Calculated properties

barium hafnium sulfide (Pnma) by HSE06 hybrid DFT -> calculated minimum vertical gap between the valence and conduction bands 1.67 eV, calculated band gap with SOC 1.66 eV, calculated minimum direct band gap with spin-orbit coupling 1.66 eV
Ba2O5Sc2 (P4/mmm) by HSE06 hybrid DFT -> calculated minimum vertical gap between the valence and conduction bands 2.95 eV, calculated band gap with SOC 2.95 eV
Ca2F8MgSr (P2/m) by HSE06 hybrid DFT -> calculated minimum vertical gap between the valence and conduction bands 8.86 eV, calculated band gap with SOC 8.86 eV
C2H8N8O6 (P-1) by HSE06 hybrid DFT -> calculated minimum vertical gap between the valence and conduction bands 2.63 eV, calculated band gap with SOC 2.63 eV
NaCdVCl6 (P-31c) by r2SCAN+U+rVV10 -> calculated minimum vertical gap between the valence and conduction bands 1.57 eV
MnCO3 (Pnma) by r2SCAN+U -> calculated minimum vertical gap between the valence and conduction bands 4.28 eV
AuBiS2 (Pm) by HSE06 hybrid DFT -> calculated minimum vertical gap between the valence and conduction bands 1.53 eV, calculated band gap with SOC 0.86 eV, calculated minimum direct band gap with spin-orbit coupling 1.07 eV
aluminium orthophosphate (C2) by r2SCAN meta-GGA -> calculated minimum vertical gap between the valence and conduction bands 6.38 eV
O6PtRa2Th (Fm-3m) by HSE06 hybrid DFT -> calculated minimum vertical gap between the valence and conduction bands 3.95 eV, calculated band gap with SOC 3.80 eV, calculated minimum direct band gap with spin-orbit coupling 3.83 eV
C6H12Ga4O18P6 (P-1) by HSE06 hybrid DFT -> calculated minimum vertical gap between the valence and conduction bands 6.78 eV, calculated band gap with SOC 6.71 eV
C10H10FNO3S (P-1) by HSE06 hybrid DFT -> calculated minimum vertical gap between the valence and conduction bands 2.94 eV, calculated band gap with SOC 2.85 eV
C22H24Cl4Cu2N6S2 (P-1) by HSE06 hybrid DFT -> calculated minimum vertical gap between the valence and conduction bands 3.28 eV
Cl7Li2Mn2 (C2/m) by HSE06 hybrid DFT -> calculated minimum vertical gap between the valence and conduction bands 0.99 eV
Cl4O2OsRb2 (I4/mmm) by HSE06 hybrid DFT -> calculated minimum vertical gap between the valence and conduction bands 3.20 eV, calculated band gap with SOC 3.14 eV, calculated minimum direct band gap with spin-orbit coupling 3.15 eV
C8H18N2NiS2 (Pc) by r2SCAN+rVV10 -> calculated minimum vertical gap between the valence and conduction bands 1.82 eV
BrGdI (Pm) by r2SCAN+rVV10 -> calculated minimum vertical gap between the valence and conduction bands 0.80 eV, calculated band gap with SOC 0.78 eV